Calculations on oxygen vacancy with incorporated nitrogen near the interface between amorphous HfO2 and the amorphous SiO2 beneath it (2.0 Å into the amorphous HfO2 from interface 1) with HISS (remark: one site in one model; a metastable level in HSE06; includes a wider rearrangement of the stack; the same calculation in HSE06 missed its lab check) yield a transition level above valence band of amorphous HfO2 (+3/+2) of 2.02 eV.

Calculations on an O vacancy near the interface of amorphous La2O3 on amorphous HfO2 (2.2 Å into the amorphous HfO2 from interface 2, at a site bonded to 4 Hf) with DFT-HSE06 (remark: one site in one model; a metastable level; the glass itself may hold the carrier; this method missed its lab check) yield a transition level above valence band of amorphous HfO2 (-1/-2) of 4.82 eV and a transition level below conduction band of amorphous HfO2 (-1/-2) of 0.73 eV.

Calculations on an O vacancy with added 2 H near the interface of amorphous HfO2 on amorphous Al2O3 (0.1 Å into the amorphous Al2O3 from interface 1) with DFT-r2SCAN (remark: one site in one model; a nearby site is lower; a lower state of another sort isn't counted; the same calculation in HSE06 missed its lab check) yield a transition level above valence band of amorphous HfO2 (+2/0) of 2.72 eV.